With DFT-r2SCAN, we obtain for zirconium(III) nitride in #225 (stretched along [100] with all other stress components relaxed to a constant 4 GPa hydrostatic pressure, stress and strain in excess of their hydrostatic values) (remark: past the first instability in r2SCAN) an interatomic distance of the most elongated Zr-N neighbor pair at 10% strain in tension of 2.510 Å, an interatomic distance of the most elongated Zr-N neighbor pair at 12.5% strain in tension of 2.567 Å, an interatomic distance of the most elongated Zr-N neighbor pair at 15% strain in tension of 2.624 Å and an interatomic distance of the most elongated Zr-N neighbor pair at 17.5% strain in tension of 2.681 Å.